Computed values

HfTa2Rh3Zn6 in Cmm2, #35 was studied in DFT-LDA (remark: doubtful: it includes the strain energy of another functional's geometry), where its TaRhZn2–HfRhZn2 mixing energy (P4mm endmembers as reference) equals 5.177 meV per atom.